Simulation summary

When a Cu8 Sn1(001) slab [I4/mmm, no. 139] (7.4 Å film) is calculated with HSE06 hybrid DFT (remark: doubtful: the k-mesh, or the interpolation on it, may be too coarse), the E_vac − E_F is 4.5 eV.
When Ga_Sn (6-fold site) in Sn6 V6 Y1 [P6/mmm, no. 191] (1 in 18) is calculated with DFT-LDA (remark: doubtful: it includes the strain energy of another functional's geometry), the energy of substitution is -0.1 eV.
We ran DFT (PBEsol) on the (100) surface of TiNbSb [I4mm] (3.5 Å film) and found that its average DOS within approximately ±0.2 eV of the Fermi level is 1.174 states/eV per atom.
When a Ba1 Ge1 Li2 O4(100) slab [I-42m, no. 121] (8.1 Å film) is calculated with rigid-ion Morse (force field), the γ_surf is 0.9 J m-2.
When a neutral S-on-Sn antisite in PbSnS2 [R-3m] (32-atom cell, from the pure elements) is calculated with HSE06 hybrid DFT (remark: doubtful: it includes the strain energy of another functional's geometry), the formation enthalpy is 2.1 eV.
When Cu1 Si1 Sr2 [R3m, no. 160] is calculated with HSE06 hybrid DFT, the average DOS within approximately ±0.4 eV of the Fermi level is 0.509 states/eV per atom.
When the (010) surface of Cs2Cd2SPo2 [C2/m] (11.8 Å film) is calculated with HSE06 hybrid DFT, the computed minimum vertical band gap is 2.092 eV.
When In6Al2PtO8 [Fm-3m] is calculated with DFT (PBEsol), the Δn (n_e − n_o) is 0.000.
When Cd substituting for Zn in Ba3Mg2Zn [P4/mmm] (1 in 4) is calculated with DFT (PBEsol), the average DOS within approximately ±0.4 eV of the Fermi level is 0.913 states/eV per atom.
We ran DFT-LDA on an Al2 C1 N1 Ta4(11-20) slab [P-3m1, no. 164] (4.5 Å film) and found that its average DOS within approximately ±0.2 eV of the Fermi level is 0.503 states/eV per atom.
We ran PBEsol+SOC on TiVN [P3m1] and found that its computed bandgap energy is 0.0 eV.
We ran r2SCAN+rVV10 on Fe_Rh in Au1 Rh1 Sn2 [P-3m1, no. 164] (1 in 9) and found that its average DOS within approximately ±0.4 eV of the Fermi level is 0.431 states/eV per atom, its degree of spin polarisation around E_F is -1.22 % and its largest local spin magnetic moment μ_spin is 2.572 Bohr magnetons.
When Ga8 Ni6 Zn1 [R-3, no. 148] is calculated with MACE-MPA-0 (machine-learned potential), the V/N is 14 Å^3/atom.
We ran vdW-DF3-opt2 on a Rh4 Sc4 Y5(101) slab [I4/m, no. 87] (11.8 Å film) and found that its computed bandgap energy is 0.0 eV.
When the (110) surface of Fe4GaAl5 [P4/mmm] (8.2 Å film) is calculated with SevenNet-0 (machine-learned potential), the γ_surf is 1.6 J m-2.
We ran HSE06 hybrid DFT on a Cr1 Ru3(11-20) slab [P-6m2, no. 187] (5.3 Å film) (remark: doubtful: it includes the strain energy of another functional's geometry) and found that its γ_surf is 3.1 J m-2.
When Pt substituting for Ni in NiRhF6 [R-3] (1 in 4) is calculated with r2SCAN meta-GGA, the computed widest gap in the density of states around E_F is 0.786 eV and the computed gap between the highest occupied and lowest unoccupied levels is 0.000 eV.
We ran DFT (PBEsol) on Ge_Ti in antiperovskite Ti3AlC (1 in 24) and found that its average DOS within approximately ±0.4 eV of the Fermi level is 0.683 states/eV per atom.
When an Al5 Co4 Pd1(101) slab [P4/mmm, no. 123] (5.5 Å film) is calculated with BEEF-vdW, the net spin moment is 0.3 Bohr magnetons per atom.
When Ni1 Pd3 Pt3 Sn1 [Amm2, no. 38] is calculated with r2SCAN meta-GGA, the formation energy from the elements is -0.2 eV per atom.
When Rh substituting for Ir in FeIr3 [Pm-3m] (1 in 24) is calculated with MACE-MPA-0 (machine-learned potential), the energy of substitution is -0.1 eV.
We ran HSE06 hybrid DFT on V_Ni^{×} in Ga1 La1 Ni1 [P63/mmc, no. 194] (24-atom cell, from the pure elements) (remark: doubtful: it includes the strain energy of another functional's geometry) and found that its formation enthalpy is 1.2 eV.
We ran HSE06 hybrid DFT on As_N in WN2 (tungsten dinitride) [Fd-3m, no. 227] (1 in 16) and found that its computed widest gap in the density of states around E_F is 0.429 eV and its computed gap between the highest occupied and lowest unoccupied levels is 0.429 eV.
When Ba4 Br5 Sb1 [C2/m, no. 12] is calculated with PET-MAD-S 1.6 (machine-learned potential), the minimum optical phonon frequency ω_min at the Γ point (imaginary modes negative) is 27.59 1/cm.
We ran DFT-LDA on a (001) film of AuIn (about 13 Å thick) and found that its computed bandgap energy is 0.0 eV.
We ran DFT-LDA on an As1 Cu1 Ge1 Zr1(100) slab [P4/nmm, no. 129] (3.7 Å film) (remark: doubtful: it includes the strain energy of another functional's geometry) and found that its γ_surf is 1.6 J m-2.
When the (100) surface of CoPSe [P21/c] (11.1 Å film) is calculated with HISS, the computed bandgap energy is 1.3 eV.
When a neutral P vacancy (site 2 of 3) in La2Rh3ZnP4 [P-4m2] (30-atom cell) is calculated with r2SCAN meta-GGA, the mean radial displacement of the defect's first coordination shell (positive outward) is -0.045 Å and the maximum atomic displacement in the host lattice is 0.205 Å.
We ran N12 on a slab model of the (100) surface of Co3 Fe2 Ni2 (about 8 Å thick (on the ordered crystal's own axes), with Mn for the outermost Fe) and found that its E_vac − E_F is 3.6 eV.
We ran DFT-LDA on Al1 Cd1 Pd6 [P4/mmm, no. 123] (remark: doubtful: it includes the strain energy of another functional's geometry) and found that its mixing energy relative to Pd3Cd and Pd3Al in the Pm-3m structure is 6.213 meV per atom.
When RbLiCl2 [Cmcm] is calculated with PET-OMat-S+D3(BJ) (machine-learned potential), the formation energy from the elements is -2.1 eV per atom.
We ran DFT-LDA on Al1 Ca6 Ga1 [I4/mmm, no. 139] and found that its average DOS within approximately ±0.2 eV of the Fermi level is 0.847 states/eV per atom.